Calculated properties

* Ca$_2$GaAl$_2$(010) slab (C2/m), 8.9-Å-thick slab: r2SCAN+SOC (remark: doubtful: it includes the strain energy of another functional's geometry) surface formation energy 0.9 J/m^2